Simulation summary

At the GGA-PBE level, monoclinic As4Cr3Ru5 (Pm) shows a magnetic moment of 0.17 μ_B/atom.